Computed values

| Compound | Space group | System | Functional | Remark | Formation energy [eV] |
|---|---|---|---|---|---|
| Pd2CuIn4 | R-3m, no. 166 | neutral antisite Cu on the Pd sublattice (CuPd), 28-atom supercell, referenced to the pure elements | r2SCAN+SOC | doubtful: it includes the strain energy of another functional's geometry | 1.0 |
| ordered MoS0.25SeTe0.75 | Cm, no. 8 | neutral vacant Se site (VSe) (site 2 of 4), 24-atom supercell, referenced to the pure elements | r2SCAN+rVV10 | - | 3.5 |
| ordered Sn0.5GeSi1.5N4 | Pm, no. 6 | neutral vacant Ge site (VGe) (site 2 of 2), 28-atom supercell, referenced to the pure elements | r2SCAN | - | 8.9 |
| YZnIn2 | P4/mmm, no. 123 | neutral antisite Zn on the In sublattice (ZnIn), 32-atom supercell, referenced to the pure elements | PBEsol | - | 0.4 |